First-principles data

We ran TASK on interstitial oxygen close to the interface of m-ZrO2(001) with amorphous SiO2 (host a-SiO2, depth from interface 1: 4.1 Å, bonded neighbors: 2 Si at q = 0, 2 Si at q = -2) (remark: one site in one model; a metastable level in HSE06; the defect moves or rebonds away from this site; the same calculation in HSE06 missed its lab check) and found that its trap energy above the monoclinic ZrO2 valence band, 0/-1 transition is 2.78 eV.